When the reaction CHCNCH* → CHNC* + CH* on Ru(10-11) is calculated with harmonic transition-state theory on r²SCAN+rVV10//rev-vdW-DF2 (remark: the same calculation in rev-vdW-DF2 missed its lab check on barriers), the log10 of the forward rate constant in s⁻¹ at 200 °C is 6.0, the log10 of the forward rate constant in s⁻¹ at 300 °C is 7.3, the log10 of the forward rate constant in s⁻¹ at 400 °C is 8.2 and the log10 of the reverse rate constant in s⁻¹ at 300 °C, per site at unit coverages is -2.3.
When CHCCH(ads) → CHC(ads) + CH(ads) on RuAl(100) with Al termination is calculated with harmonic transition-state theory on rev-vdW-DF2 (remark: this method missed its lab check on barriers), the log10 of the forward rate constant in s⁻¹ at 200 °C is -1.8, the log10 of the forward rate constant in s⁻¹ at 300 °C is 0.7, the log10 of the forward rate constant in s⁻¹ at 400 °C is 2.4 and the log10 of the reverse rate constant in s⁻¹ at 300 °C, per site at unit coverages is 8.9.
We ran harmonic transition-state theory on RPBE//rev-vdW-DF2 on the loss of one H atom from adsorbed SiH₃Cl to the W(110) surface, leaving SiH₂Cl* and H* (remark: it probably has a faster way to split) and found that its log10 of the forward rate constant in s⁻¹ at 200 °C is 12.8, its log10 of the forward rate constant in s⁻¹ at 300 °C is 12.9, its log10 of the forward rate constant in s⁻¹ at 400 °C is 12.9, its log10 of the reverse rate constant in s⁻¹ at 300 °C, per site at unit coverages is 9.3 and its log10 of the reaction probability per incident gas molecule at 300 °C is 0.0.
When the surface step NH* + O* → OH* + N* over Al-terminated Al₃Ta(110) is calculated with harmonic transition-state theory on r²SCAN+rVV10//rev-vdW-DF2 (remark: the same calculation in rev-vdW-DF2 missed its lab check on barriers), the log10 of the forward rate coefficient in s⁻¹ per surface site at 200 °C, for unit coverages of the reactants is 1.0, the log10 of the forward rate coefficient in s⁻¹ per surface site at 300 °C, for unit coverages of the reactants is 3.1, the log10 of the forward rate coefficient in s⁻¹ per surface site at 400 °C, for unit coverages of the reactants is 4.5 and the log10 of the reverse rate constant in s⁻¹ at 300 °C, per site at unit coverages is 12.4.